Q: What does DFT (PBEsol) give for orthorhombic ordered Ga0.6Al0.4P0.6As0.4 (Imm2)?
A: The K0 is 79 GPa.

Q: What does PET-OMat-S (machine-learned potential) give for Nb3AsP2 (Imm2)?
A: The K0 is 175 GPa.

Q: What does DFT (PBEsol) give for rhombohedral InAlCTe (R3m)?
A: The K0 is 61 GPa.

Q: What does PET-OMat-S (machine-learned potential) give for monoclinic Pt2Pd3 (C2/m)?
A: The K0 is 196 GPa.

Task: estimate the DFT (r2SCAN) result for cubic ordered CsBr0.5Cl0.5 (Fm-3m).
Answer: K0 17 GPa

Q: What does DFT (r2SCAN) give for tetragonal Sc2PdPtSb2 (P-4m2)?
A: The K0 is 116 GPa.

Q: What does SevenNet-l3i5 (machine-learned potential) give for Te3Se (Im-3m)?
A: The K0 is 58 GPa.

In experiments on AlP (F-43m), the bulk modulus is 95 GPa.
Task: estimate the GFN1-xTB (tight binding) result for 2H-aluminum phosphide.
Answer: K0 67 GPa

Q: What does MACE-MPA-0 (machine-learned potential) give for Al3As2Sb (Imm2)?
A: The K0 is 68 GPa.

Q: What does PET-OMat-S (machine-learned potential) give for monoclinic ordered Al0.5In0.5P0.5As0.5 (Pm)?
A: The K0 is 63 GPa.

In the lab, LiTaO3 (R3c) shows a bulk modulus of 125.9 GPa (single crystal, 298 K, constant E, Reuss value from measured single-crystal elastic constants).
Q: What does PET-OMat-S (machine-learned potential) give for ferroelectric lithium tantalate?
A: The K0 is 124 GPa.

Task: estimate the MACE-MPA-0 (machine-learned potential) result for orthorhombic MgZnSnO4 (Imma).
Answer: K0 151 GPa

Q: What does GFN1-xTB (tight binding) give for rhombohedral Ti4NbN5 (R-3m)?
A: The K0 is 234 GPa.

Task: estimate the PET-OMat-S (machine-learned potential) result for rhombohedral GaAlS3 (R3c).
Answer: K0 89 GPa

Task: estimate the PET-OMat-S (machine-learned potential) result for cubic CsRbZrCl6 (F-43m).
Answer: K0 11 GPa

Q: What does PET-OMAD-S (machine-learned potential) give for TiNbC (P3m1) (remark: doubtful: the cell is unstable against strain in DFT)?
A: The K0 is 163 GPa.